Simulation summary

LAK gives AgAlMo2Ru4 in #166 (uniaxial [0001] strain of -3.6%, laterally clamped) a DOS within ~0.2 eV of EF of 0.263 states/eV per atom. SevenNet-l3i5 (machine-learned potential) predicts that Ga2GdIr6Y3 in #160 has a shear modulus (VRH average) of 45.22 GPa, a polycrystalline Young's modulus (Hill) of 124.6 GPa, a highest phonon frequency at q = 0 for the cell used in the calculation of 230.6 cm-1, an enthalpy of mixing ΔH_mix from the R-3m end members Y2Ir3Ga and Gd2Ir3Ga of 0.418 meV per atom, a Poisson's ratio from the Hill-averaged bulk and shear moduli of 0.377 and a polycrystalline longitudinal sound velocity of 4.195 km/s. r²SCAN+D4 gives Fr4Na4Se3Te in #107 an electron effective mass of 0.22 m_e. HSE predicts that NbPd in #51 (remark: without LO-TO splitting) has a highest Γ-point phonon frequency of 218 cm-1. DFT-LDA predicts that Cu3InS2 in #12 (remark: doubtful: the gap is so narrow that the bands may be inverted) has a reciprocal of the direction-averaged inverse hole effective mass of 0.249 m_e. DFT-LDA gives HfO2Sn3Zr4 in #69 (remark: doubtful: it includes the strain energy of another functional's geometry) an E_form of -1.1 eV atom⁻¹. DFT-LDA gives AuInPd2 in #25 an atomic volume of 16 A^3/atom. PBEsol+D3 gives Cs2HgPo2 in #12 (uniaxial [001] strain of +1.5%, laterally clamped) a theoretical direct gap Eg,dir of 1.105 eV.